Computed values

A lead-on-indium substitution in a sheet of Ga1 In1 Se1 Te1 (1-in-9 replacement) was studied in PBEsol, where its substitution energy equals 0.98 eV.
Within PBEsol, a potassium-on-cesium substitution in Cs1 P3 Zn4 (space group P4/mmm) (1-in-4 replacement) is found to have a substitution energy of 0.24 eV.
Si substituting for Ge in Mn2CoGe (space group F-43m) (1 in 8) was studied in PBEsol (remark: doubtful), where its substitution energy equals -0.90 eV.
A germanium-on-gallium substitution (site 2 of 2) in Al5 Ga4 Zn1 (space group P-1) (1-in-20 replacement) was studied in PBEsol, where its substitution energy equals 0.28 eV.
Within PET-OMat-S (machine-learned potential), a zirconium-on-hafnium substitution (14-fold site) in Au1 Fe2 Hf5 (space group I4/mcm) (1-in-20 replacement) is found to have a substitution energy of 0.17 eV.
A cobalt-on-rhodium substitution in Au2 Ge4 Rh2 Sr3 (space group C2/m) (1-in-6 replacement) was studied in PET-OMat-S (machine-learned potential), where its substitution energy equals 1.06 eV.
Sn substituting for Al (next to 4 As) in Al3As2Sb (space group Pmn21) (1 in 12) was studied in PBEsol (remark: doubtful), where its substitution energy equals 1.37 eV.
Pd substituting for Ge in thortveitite-type Sc2Ge2O7 (space group C2/m) (1 in 6) was studied in SevenNet-l3i5 (machine-learned potential), where its substitution energy equals 5.62 eV.
Ga substituting for Cu in L11 PtCu (space group R-3m) (1 in 16) was studied in PBEsol, where its substitution energy equals -1.01 eV.
A cadmium-on-magnesium substitution in Mg2 Pt3 Ta1 (space group P4/mmm) (1-in-8 replacement) was studied in PET-OMat-S (machine-learned potential), where its substitution energy equals 0.93 eV.
A tungsten-on-scandium substitution in Cu1 Ir1 Sc2 (space group Fm-3m) (1-in-16 replacement) was studied in r²SCAN+SOC, where its substitution energy equals 2.39 eV.
Within r²SCAN+SOC, a niobium-on-tantalum substitution (14-fold site) in Ge4 Ta3 Zr2 (space group P2₁/c) (1-in-12 replacement) (remark: doubtful: it includes the strain energy of another functional's geometry) is found to have a substitution energy of -0.25 eV.
Cu substituting for Cd in Rb2MgCdF6 (space group Fm-3m) (1 in 4) was studied in HSE06, where its substitution energy equals 1.73 eV.
Within r²SCAN+rVV10, a silver-on-palladium substitution in F8 La1 Pd2 (space group C2/m) (1-in-6 replacement) is found to have a substitution energy of 0.91 eV.
Within PBEsol, a selenium-on-tellurium substitution (3-fold site) in Ag1 I1 Te3 (space group Pmna) (1-in-24 replacement) is found to have a substitution energy of -0.04 eV.
A titanium-on-scandium substitution in Au2 Ir1 Sc1 (space group P4/mmm) (1-in-8 replacement) was studied in PBEsol, where its substitution energy equals 1.19 eV.